Simulation summary

Calculations on an oxygen vacancy (V_O) in the vicinity of the β-Ga2O3(-201)/amorphous Al2O3 interface (3.3 Å into the β-Ga2O3 from interface 1, total charge +1, reaction: H in the O vacancy → the vacancy + H on a nearby anion) with r2SCAN + harmonic transition-state theory (remark: one path at one site in one model; only H's modes are counted; no tunnelling; not checked against measurements) yield a hydrogen/deuterium rate ratio of the forward reaction at 125 °C of 1.7 and a hydrogen/deuterium rate ratio of the forward reaction at 400 °C of 1.5.

Calculations on V_O near the a-HfO2/a-In2O3 interface (0.0 Å into the amorphous HfO2 from interface 1, total charge +2, reaction: H in the O vacancy + H on a nearby anion → the vacancy + H2) with r2SCAN + harmonic transition-state theory (remark: one path at one site in one model; an end point may not be fully relaxed; may include a change elsewhere in the stack; the start differs between HSE06 and r2SCAN; only H's modes are counted; no tunnelling; not checked against measurements) yield a hydrogen/deuterium rate ratio of the forward reaction at 125 °C of 2.0 and a hydrogen/deuterium rate ratio of the forward reaction at 400 °C of 1.7.

Calculations on an O vacancy near the interface of amorphous SiO2 on amorphous InGaZnO4 (model 2) (5.3 Å into the amorphous SiO2 from interface 2, total charge 0, reaction: Si-Si + H2 → Si-H + H-Si) with r2SCAN + harmonic transition-state theory (remark: one path at one site in one model; may include a change elsewhere in the stack; only H's modes are counted; no tunnelling; not checked against measurements) yield a hydrogen/deuterium rate ratio of the forward reaction at 125 °C of 1.7, a hydrogen/deuterium rate ratio of the forward reaction at 400 °C of 1.9, a KIE (k_H/k_D) of the reverse reaction at 125 °C of 2.8 and a KIE (k_H/k_D) of the reverse reaction at 400 °C of 2.0.

Calculations on V_O near the a-HfO2/1L-WS2 interface (1.1 Å into the amorphous HfO2 from interface 1, total charge +1, reaction: H in the O vacancy → the vacancy + H on a nearby anion) with r2SCAN+rVV10 + harmonic transition-state theory (remark: one path at one site in one model; a lower spin state wasn't relaxed; only H's modes are counted; no tunnelling; not checked against measurements) yield a hydrogen/deuterium rate ratio of the forward reaction at 125 °C of 1.1, a hydrogen/deuterium rate ratio of the forward reaction at 400 °C of 1.2, a KIE (k_H/k_D) of the reverse reaction at 125 °C of 2.9 and a KIE (k_H/k_D) of the reverse reaction at 400 °C of 2.1.